DFT results

DFT (PBE) predicts that Cu2GaAlO4 (space group P2/m) (on the lattice of Cu2InAlO4) has a mean NN distance of 1.939 Å and a mean Ga-site bond distance (CN = 6) of 2.089 Å.

DFT (PBEsol) gives CoNi3Si8 (space group Pm-3m) (ε_biax = +1.6% in the (110) plane, all other strains zero) a mean NN distance of 2.329 Å, a distance from cobalt to the closest atom in its first coordination shell of 2.318 Å and a distance from Co to its farthest first-shell neighbor of 2.331 Å.

r2SCAN meta-GGA predicts that IrSb3 (space group Im-3) (+1.6% strain along the [111] axis, no transverse cell relaxation) has a mean NN distance of 2.645 Å, a distance from iridium to the closest atom in its first coordination shell of 2.644 Å and a distance from Ir to its farthest first-shell neighbor of 2.658 Å.

DFT (PBEsol) gives Fe4PtNi3 (space group I4/mmm) (keeping the Fe4CoNi3 lattice) a mean NN distance of 2.475 Å and a mean Pt-site bond distance (CN = 12) of 2.477 Å.

DFT (PBE) gives LaTaO4 (space group C2/c) (on the lattice of YTaO4) a mean NN distance of 1.965 Å and a mean La-site bond distance (CN = 8) of 2.412 Å.

DFT (PBEsol) gives ZrSnO4 (space group Pmn21) (keeping the TiSnO4 lattice) a mean NN distance of 2.020 Å and a mean Zr-site bond distance (CN = 6) of 2.040 Å.

DFT (PBEsol) predicts that LuTe (space group Fm-3m) (on the lattice of LaTe) has a mean NN distance of 3.194 Å and a mean Lu-site bond distance (CN = 6) of 3.194 Å.

rVV10 predicts that an ultrathin sheet of PbZrSe2Te has a mean NN distance of 2.814 Å, a thickness between the outermost atoms of 7.927 Å, a unit-cell edge length a of 4.012 Å and a mean Zr-site bond distance (CN = 6) of 2.851 Å.

DFT (PBEsol) predicts that YSc4InN6 (space group Cm) (+1.2% [010]/[001] shear strain) has a mean NN distance of 2.233 Å, a distance from scandium to the closest atom in its first coordination shell of 2.176 Å and a distance from Sc to its farthest first-shell neighbor of 2.338 Å.

DFT (PBE) gives an ultrathin sheet of PbSnO2 (+2% in-plane uniaxial strain perpendicular to the shortest lattice vector, other dimensions fixed) a mean NN distance of 2.233 Å, a thickness between the outermost atoms of 2.430 Å, a distance from tin to the closest atom in its first coordination shell of 2.190 Å and a distance from Sn to its farthest first-shell neighbor of 2.302 Å.

DFT (PBEsol) gives BaCaAsI (space group Pmm2) (keeping the BaCaPI lattice) a mean NN distance of 2.915 Å and a mean As-site bond distance (CN = 4) of 2.877 Å.

DFT (PBE) gives calcite-type CoCO3 (keeping the MnCO3 lattice) a mean NN distance of 1.483 Å and a mean Co-site bond distance (CN = 6) of 2.204 Å.

DFT (PBEsol) gives ZrPt2NiSi4 (space group Pm) (+2.4% uniaxial strain along [001], other dimensions held) a mean NN distance of 2.437 Å, a distance from zirconium to the closest atom in its first coordination shell of 2.592 Å and a distance from Zr to its farthest first-shell neighbor of 2.977 Å.

DFT (PBE) predicts that La2ScLuO6 (space group Pm) (keeping the La2YLuO6 lattice) has a mean NN distance of 2.212 Å and a mean Sc-site bond distance (CN = 7) of 2.562 Å.

DFT (PBEsol) gives Ru2B3 (space group P63/mmc) (ε_biax = +1% in the (0001) plane, all other strains zero) a mean NN distance of 2.055 Å, a distance from boron to the closest atom in its first coordination shell of 1.862 Å and a distance from B to its farthest first-shell neighbor of 2.193 Å.

DFT (PBEsol) predicts that DyYV2O8 (space group I-4) (keeping the YInV2O8 lattice) has a mean NN distance of 1.818 Å and a mean Dy-site bond distance (CN = 8) of 2.322 Å.